HSE gives MgHg4Se2Te3 (I-4m2) a calculated bandgap of 0.23 eV.
rVV10 gives LaSc2AlN4 (#160) (on the lattice of YSc2AlN4) a calculated bandgap of 0.00 eV.
LDA gives Rb2H2S (#15) a calculated bandgap of 3.14 eV.
HSE gives V2MoO8 (Cm) (remark: doubtful: it relaxed to a cell whose proportions differ from the given one's by over 8%) a calculated bandgap of 2.51 eV.
HSE gives Cu2Ga2SeTe3 (#5) (-3.6% biaxial strain in the (001) plane) a calculated bandgap of 1.37 eV.
SCAN predicts that LiAuH2 (#166) (+3% uniaxial strain along [0001]) has a calculated bandgap of 0.48 eV.
HSE gives VNbSiGe (#25) a calculated bandgap of 0.00 eV.
MVS predicts that PbCdSSe (#156) has a calculated bandgap of 2.01 eV.
HSE gives L10 TaIr (+1.5% uniaxial strain along [100]) a calculated bandgap of 0.00 eV.
HSE predicts that silver sesquioxide (Ag2O3) (#43) (-1.5% uniaxial strain along [001]) has a calculated bandgap of 1.91 eV.
GGA-PBEsol gives Sc5InAlN7 (#160) a calculated bandgap of 0.47 eV.
HISS gives AlInSi2S6 (Cm) (+2.4% uniaxial strain along [100], other dimensions held) a calculated bandgap of 2.27 eV.